First-principles data

With a collision-limit estimate on CCSD(T)//PBE0-D3(BJ), we obtain for the gas-phase reaction RuI → Ru + I (remark: not checked against measurements; spin-orbit coupling is treated only roughly; the program warned about an electronic state) a log10 of an upper bound on the high-pressure rate constant in s⁻¹ at 200 °C of -12.6, a log10 of an upper bound on the high-pressure rate constant in s⁻¹ at 300 °C of -7.9 and a log10 of an upper bound on the high-pressure rate constant in s⁻¹ at 400 °C of -4.5.

Calculations on the gas-phase reaction TaCl3(NMe2)2 → TaCl3(NMe2) + NMe2 with a collision-limit estimate on r²SCAN-D4//PBE0-D3(BJ) (remark: not checked against measurements) yield a log10 of an upper bound on the high-pressure rate constant in s⁻¹ at 200 °C of -11.2, a log10 of an upper bound on the high-pressure rate constant in s⁻¹ at 300 °C of -5.8 and a log10 of an upper bound on the high-pressure rate constant in s⁻¹ at 400 °C of -2.0.